compound; space group; system; method; remark; result
W; Im-3m; interstitial He, most stable site, He next to 4 W, He taken from He gas; DFT-r2SCAN; not checked against measurements; "solution energy (without zero-point energy) 6.47 eV; solution energy (with zero-point energy) 6.56 eV"
hafnium nitride HfN; Fm-3m, no. 225; ruthenium-for-hafnium substitution (Ru_Hf), chemical-potential range limited by precipitation of the pure elements or by vacancies forming spontaneously, without other compounds as competing phases; PBEsol on r2SCAN geometries; not checked against measurements; "solution energy (Hf-rich, Ru from bulk Ru) 4.39 eV; solution energy (N-rich, Ru from bulk Ru) 2.49 eV"